Formula & Space group & Theory & Result \\
\hline
KGeBrF$_2$ & P2$_1$/m & r2SCAN+rVV10 & electrons per atom (filled shells, Br 4p) 5.5; band centre from the valence band top (filled shells, Br 4p) -1.51 eV; electrons per atom (filled shells, F 2p) 5.6; band centre from the valence band top (filled shells, F 2p) -4.07 eV \\
Ti$_3$InN & Cmmm & r2SCAN meta-GGA & electrons per atom (filled shells, N 2p) 4.1; band centre from the Fermi level (filled shells, N 2p) -5.53 eV \\
CaRh$_2$GaSi & I4mm & r2SCAN meta-GGA & electrons per atom (filled shells, Si 3p) 2.9; band centre from the Fermi level (filled shells, Si 3p) -3.61 eV \\
C17H7BrMnNO4 & P-1 & r2SCAN+rVV10 & electrons per atom (filled shells, C 2p) 2.6; band centre from the valence band top (filled shells, C 2p) -5.27 eV; electrons per atom (filled shells, O 2p) 4.4; band centre from the valence band top (filled shells, O 2p) -6.46 eV; electrons per atom (filled shells, Br 4p) 5.0; band centre from the valence band top (filled shells, Br 4p) -2.80 eV \\
PdCu$_2$Zn$_5$ & I4/mmm & r2SCAN meta-GGA & electrons per atom (filled shells, Pd 4d) 9.6; band centre from the Fermi level (filled shells, Pd 4d) -3.60 eV; electrons per atom (filled shells, Cu 3d) 9.8; band centre from the Fermi level (filled shells, Cu 3d) -3.48 eV; electrons per atom (filled shells, Zn 3d) 10; band centre from the Fermi level (filled shells, Zn 3d) -7.83 eV \\
La2MnCo2 & Immm & r2SCAN meta-GGA & electrons per atom (filled shells, La 5d) 2.5; band centre from the Fermi level (filled shells, La 5d) -1.89 eV; electrons per atom (filled shells, La 4f) 0.2; band centre from the Fermi level (filled shells, La 4f) -1.25 eV; electrons per atom (filled shells, Mn 3d) 5.6; band centre from the Fermi level (filled shells, Mn 3d) -2.58 eV \\
KPuMo$_2$O$_8$ & P$\bar{3}$m1 & r2SCAN+U & electrons per atom (filled shells, Mo 4d) 3.4; band centre from the valence band top (filled shells, Mo 4d) -6.11 eV; electrons per atom (filled shells, O 2p) 4.7; band centre from the valence band top (filled shells, O 2p) -4.49 eV \\
Ba$_4$Sn$_3$MoO$_{12}$ & I4/mmm & r2SCAN+U & electrons per atom (filled shells, Mo 4d) 3.8; band centre from the valence band top (filled shells, Mo 4d) -3.72 eV; electrons per atom (filled shells, O 2p) 5.2; band centre from the valence band top (filled shells, O 2p) -3.19 eV \\
HfTiV$_2$Ge$_2$ & I4mm & r2SCAN meta-GGA & electrons per atom (filled shells, Ge 4s) 1.3; band centre from the Fermi level (filled shells, Ge 4s) -9.33 eV; electrons per atom (filled shells, Ge 4p) 3.2; band centre from the Fermi level (filled shells, Ge 4p) -3.21 eV \\
AgScSeS & R3m & r2SCAN meta-GGA & electrons per atom (filled shells, Ag 4d) 9.8; band centre from the valence band top (filled shells, Ag 4d) -3.47 eV; electrons per atom (filled shells, Sc 3d) 1.6; electrons per atom (filled shells, Se 4p) 4.9; band centre from the valence band top (filled shells, Se 4p) -2.76 eV; electrons per atom (filled shells, S 3p) 4.9 \\
CoBrF & C2/m & r2SCAN+U+rVV10 & electrons per atom (filled shells, Co 3d) 7.2; band centre from the valence band top (filled shells, Co 3d) -3.39 eV; electrons per atom (filled shells, Br 4p) 5.5; band centre from the valence band top (filled shells, Br 4p) -2.30 eV; electrons per atom (filled shells, F 2p) 5.7; band centre from the valence band top (filled shells, F 2p) -4.67 eV \\
Sc$_3$IrO & R$\bar{3}$c & r2SCAN meta-GGA & electrons per atom (filled shells, Sc 3d) 1.8; band centre from the Fermi level (filled shells, Sc 3d) -2.26 eV; electrons per atom (filled shells, Ir 5d) 8.1; band centre from the Fermi level (filled shells, Ir 5d) -2.63 eV; electrons per atom (filled shells, O 2p) 5.0; band centre from the Fermi level (filled shells, O 2p) -6.69 eV \\
CaMnOS & P63mc & r2SCAN meta-GGA & electrons per atom (filled shells, Mn 3d) 5.3; band centre from the valence band top (filled shells, Mn 3d) -2.15 eV; electrons per atom (filled shells, O 2p) 5.3; band centre from the valence band top (filled shells, O 2p) -2.82 eV; electrons per atom (filled shells, S 3p) 5.2; band centre from the valence band top (filled shells, S 3p) -3.11 eV \\
HfTa3V8 & P3m1 & r2SCAN meta-GGA & electrons per atom (filled shells, Hf 5d) 3.2; band centre from the Fermi level (filled shells, Hf 5d) -1.31 eV; electrons per atom (filled shells, Ta 5d) 4.0; band centre from the Fermi level (filled shells, Ta 5d) -1.45 eV; electrons per atom (filled shells, V 3d) 4.0; band centre from the Fermi level (filled shells, V 3d) -1.19 eV \\
YCuSeS & P3m1 & r2SCAN meta-GGA & electrons per atom (filled shells, Y 4d) 1.8; electrons per atom (filled shells, Cu 3d) 9.8; band centre from the valence band top (filled shells, Cu 3d) -1.99 eV; electrons per atom (filled shells, Se 4p) 4.8; band centre from the valence band top (filled shells, Se 4p) -3.68 eV; electrons per atom (filled shells, S 3p) 4.8 \\
PdAu$_3$ & Pmmn & r2SCAN meta-GGA & electrons per atom (filled shells, Pd 4d) 9.5; band centre from the Fermi level (filled shells, Pd 4d) -2.11 eV; electrons per atom (filled shells, Au 5d) 9.8; band centre from the Fermi level (filled shells, Au 5d) -4.12 eV \\
TbSb2 & Cmce & r2SCAN+rVV10 & electrons per atom (filled shells, Tb 5d) 2.2; band centre from the Fermi level (filled shells, Tb 5d) -2.49 eV; electrons per atom (filled shells, Sb 5s) 1.6; band centre from the Fermi level (filled shells, Sb 5s) -9.20 eV; electrons per atom (filled shells, Sb 5p) 3.5; band centre from the Fermi level (filled shells, Sb 5p) -2.61 eV \\
Zr$_3$RhGa$_5$ & P$\bar{6}$2m & r2SCAN meta-GGA & electrons per atom (filled shells, Zr 4d) 3.0; band centre from the Fermi level (filled shells, Zr 4d) -2.49 eV; electrons per atom (filled shells, Rh 4d) 8.3; band centre from the Fermi level (filled shells, Rh 4d) -3.33 eV; electrons per atom (filled shells, Ga 4s) 1.0; band centre from the Fermi level (filled shells, Ga 4s) -7.63 eV \\
(NH$_3$OH)Cl & P2$_1$/c & r2SCAN+rVV10 & electrons per atom (filled shells, N 2p) 3.5; band centre from the valence band top (filled shells, N 2p) -7.76 eV; electrons per atom (filled shells, H 1s) 0.4; band centre from the valence band top (filled shells, H 1s) -6.94 eV; electrons per atom (filled shells, Cl 3p) 5.7; band centre from the valence band top (filled shells, Cl 3p) -0.68 eV \\
Rb$_4$Sc$_3$PaSe$_8$ & R$\bar{3}$m & r2SCAN+rVV10 & electrons per atom (filled shells, Se 4p) 4.9; band centre from the Fermi level (filled shells, Se 4p) -3.88 eV \\
HfTe$_3$ & P2$_1$/m & r2SCAN+rVV10 & electrons per atom (filled shells, Hf 5d) 3.0; electrons per atom (filled shells, Te 5s) 1.8; band centre from the Fermi level (filled shells, Te 5s) -11.18 eV; electrons per atom (filled shells, Te 5p) 4.2; band centre from the Fermi level (filled shells, Te 5p) -2.81 eV \\
Pd$_3$Tl$_2$S$_2$ & R$\bar{3}$m & r2SCAN meta-GGA & electrons per atom (filled shells, Pd 4d) 9.1; band centre from the Fermi level (filled shells, Pd 4d) -3.09 eV; electrons per atom (filled shells, Tl 6s) 1.6; band centre from the Fermi level (filled shells, Tl 6s) -6.00 eV; electrons per atom (filled shells, Tl 6p) 1.5; band centre from the Fermi level (filled shells, Tl 6p) -3.38 eV \\
Y$_2$Ni$_4$RuGa$_3$ & P$\bar{4}$m2 & r2SCAN meta-GGA & electrons per atom (filled shells, Ga 4s) 1.2; band centre from the Fermi level (filled shells, Ga 4s) -7.19 eV; electrons per atom (filled shells, Ga 4p) 2.5; band centre from the Fermi level (filled shells, Ga 4p) -3.05 eV \\
Mn$_5$S$_6$ & P$\bar{3}$1c & r2SCAN meta-GGA & electrons per atom (filled shells, Mn 3d) 5.3; band centre from the Fermi level (filled shells, Mn 3d) -3.37 eV; electrons per atom (filled shells, S 3p) 4.9; band centre from the Fermi level (filled shells, S 3p) -3.66 eV \\
Ca2CoRh4B4 & Fmmm & r2SCAN meta-GGA & electrons per atom (filled shells, Co 3d) 7.9; band centre from the Fermi level (filled shells, Co 3d) -1.61 eV; electrons per atom (filled shells, Rh 4d) 8.3; band centre from the Fermi level (filled shells, Rh 4d) -3.06 eV; electrons per atom (filled shells, B 2p) 2.5; band centre from the Fermi level (filled shells, B 2p) -3.61 eV \\
Y$_7$PdSe$_5$ & Cmcm & r2SCAN+rVV10 & electrons per atom (filled shells, Y 4d) 2.1; band centre from the Fermi level (filled shells, Y 4d) -3.02 eV; electrons per atom (filled shells, Pd 4d) 9.2; band centre from the Fermi level (filled shells, Pd 4d) -3.30 eV; electrons per atom (filled shells, Se 4p) 4.6; band centre from the Fermi level (filled shells, Se 4p) -5.13 eV \\
Ti$_8$C$_4$N & R$\bar{3}$m & r2SCAN meta-GGA & electrons per atom (filled shells, Ti 3d) 2.8; band centre from the Fermi level (filled shells, Ti 3d) -2.43 eV; electrons per atom (filled shells, C 2p) 3.4; band centre from the Fermi level (filled shells, C 2p) -3.56 eV; electrons per atom (filled shells, N 2p) 4.2; band centre from the Fermi level (filled shells, N 2p) -4.83 eV \\
Sr$_5$Ni$_2$Bi & I4/mcm & r2SCAN meta-GGA & electrons per atom (filled shells, Ni 3d) 9.1; band centre from the Fermi level (filled shells, Ni 3d) -1.29 eV; electrons per atom (filled shells, Bi 6s) 1.9; band centre from the Fermi level (filled shells, Bi 6s) -10.86 eV; electrons per atom (filled shells, Bi 6p) 4.9; band centre from the Fermi level (filled shells, Bi 6p) -2.40 eV \\
La$_3$CoO$_7$ & Cmcm & r2SCAN+U & electrons per atom (filled shells, O 2p) 4.7; band centre from the Fermi level (filled shells, O 2p) -1.81 eV \\
Ce$_2$O$_2$S & P$\bar{3}$m1 & r2SCAN meta-GGA & electrons per atom (filled shells, S 3p) 4.7; band centre from the valence band top (filled shells, S 3p) -3.83 eV \\
Rb$_2$CaH$_4$ & I4/mmm & r2SCAN meta-GGA & electrons per atom (filled shells, Rb 4p) 6.0; band centre from the valence band top (filled shells, Rb 4p) -10.10 eV; electrons per atom (filled shells, H 1s) 1.6; band centre from the valence band top (filled shells, H 1s) -0.58 eV \\
K3CuPd2F9 & C2/m & r2SCAN+U & electrons per atom (filled shells, F 2p) 5.7; band centre from the valence band top (filled shells, F 2p) -4.18 eV \\